Simulation summary

crystal  symmetry  system  theory  remark  result  expt.
LaSF  P63/mmc  -  PET-MAD-S 1.6 (machine-learned potential)  -  mean lattice thermal conductivity at 300 K 3.491 W/(m K); lattice thermal conductivity across the c axis at 300 K 3.852 W/(m K); lattice thermal conductivity along the c axis at 300 K 2.769 W/(m K); mean lattice thermal conductivity at 300 K with a single isotope of each element 3.494 W/(m K)  -
ZnMg2O3  P4/nmm  -  r²SCAN  -  mean lattice thermal conductivity at 300 K 15.12 W/(m K); lattice thermal conductivity across the c axis at 300 K 17.38 W/(m K); lattice thermal conductivity along the c axis at 300 K 10.62 W/(m K); mean lattice thermal conductivity at 300 K with a single isotope of each element 15.56 W/(m K)  -
Al3PSb2  P3m1  -  PET-OMAD-S (machine-learned potential)  -  mean lattice thermal conductivity at 300 K 18.43 W/(m K); lattice thermal conductivity across the c axis at 300 K 20.45 W/(m K); lattice thermal conductivity along the c axis at 300 K 14.39 W/(m K); mean lattice thermal conductivity at 300 K with a single isotope of each element 18.66 W/(m K)  -
wurtzite CdSe  -  +0.75% uniaxial strain along [11-20]  PBEsol  doubtful  mean lattice thermal conductivity at 300 K 7.571 W/(m K); lattice thermal conductivity across the c axis at 300 K 7.377 W/(m K); lattice thermal conductivity along the c axis at 300 K 7.959 W/(m K); mean lattice thermal conductivity at 300 K with a single isotope of each element 7.774 W/(m K)  unstrained CdSe (P63mc): thermal conductivity = 0.063 W/(cm K), or 6.3 W/(m K) (300 K); unstrained CdSe (hexagonal, P63mc): thermal conductivity = 6.9 W/(m K) (single crystal, along c); unstrained CdSe (hexagonal, point group 6mm, P63mc): thermal conductivity = 6.2 W/(m K) (single crystal, in the basal plane, 293 K)
Al2InP3  Imm2  at 2 GPa  PET-OMAD-S (machine-learned potential)  -  mean lattice thermal conductivity at 300 K 26.67 W/(m K); mean lattice thermal conductivity at 300 K with a single isotope of each element 26.72 W/(m K)  -
CaO2  Immm  at 2.5 GPa  PET-OMat-S (machine-learned potential)  -  mean lattice thermal conductivity at 300 K 12.05 W/(m K); mean lattice thermal conductivity at 300 K with a single isotope of each element 12.17 W/(m K)  -
TaLiO2  P63/mmc  -  r²SCAN  -  mean lattice thermal conductivity at 300 K 28.05 W/(m K); lattice thermal conductivity across the c axis at 300 K 38.02 W/(m K); lattice thermal conductivity along the c axis at 300 K 8.102 W/(m K); mean lattice thermal conductivity at 300 K with a single isotope of each element 28.18 W/(m K)  -
Cd8SeTe7  P-42m  -  PET-MAD-S 1.6 (machine-learned potential)  doubtful  mean lattice thermal conductivity at 300 K 3.909 W/(m K); lattice thermal conductivity across the c axis at 300 K 3.967 W/(m K); lattice thermal conductivity along the c axis at 300 K 3.794 W/(m K); mean lattice thermal conductivity at 300 K with a single isotope of each element 3.948 W/(m K)  -